According to PBEsol ΔSCF on r2SCAN+rVV10 geometries, a Cl atom (in Cl3HHfLaO2; bonded to Hf and La) of the adsorbed product of the step La-O-H* + HfCl4 → La-O-HfCl3* + HCl (earlier: LaCp3 binds at O-H and loses Cp as CpH, then H2O replaces the grafted group's Cp with OH, releasing CpH (twice)) on α-cristobalite SiO2(101) with 4.9 single silanols per nm² (coverage 0.61 per nm²) (remark: not checked against measurements; the product may have lower forms) has a Cl 2p3/2 binding energy shift relative to Cl bonded to Hf in gas-phase HfCl₄ of -1.29 eV. According to RPBE ΔSCF on r2SCAN+rVV10 geometries, a Cl atom (bonded to Si) of intact adsorbed SiCl2 on (2×2)-O_hcp/Ru(0001) at θ_O = 0.25 (surface coverage 0.99 nm⁻²) (remark: not checked against measurements; a bond of the surface opens) has a Cl 2p3/2 BE shift (after adding the work function of the surface without adsorbates, reference: Cl attached to Si in SiCl₂ vapor) of -2.03 eV. At the RPBE ΔSCF on r2SCAN+rVV10 geometries level, a Cl atom (in Cl3Hf; bonded to Hf, and to 2 Mo of the surface) of reacted HfCl4 (split into Cl3Hf (on Mo and O) and Cl (on Mo)) on Mo(110), with half a layer of O in threefold hollows (2×1) (coverage 0.89 per nm²) (remark: not checked against measurements; other products may be lower) shows a Cl 2p3/2 BE shift (after adding the work function of the surface without adsorbates, reference: Cl attached to Hf in HfCl₄ vapor) of -2.12 eV. According to r2SCAN ΔSCF on r2SCAN+rVV10 geometries, a Cl atom (in Cl2P; bonded to P; accepting an H bond from O; one of 2 alike) of reacted PCl3 (split into Cl2P (on O) and HCl (with H from the slab, with no bond to the surface)) on hydroxylated α-Al₂O₃(0001) slab carrying 15.3 bridging OH groups per square nanometer of surface (surface coverage 0.73 nm⁻²) (remark: not checked against measurements; other products may be lower) has a Cl 2p3/2 binding energy shift relative to Cl bonded to P in gas-phase PCl₃ of -2.81 eV, an initial-state part of BE(Cl 2p3/2) − BE(2p3/2 of P-bonded Cl in PCl₃ gas) of -1.71 eV and a final-state contribution to the Cl 2p3/2 core-level shift relative to Cl bonded to P in gas-phase PCl₃ of -1.10 eV.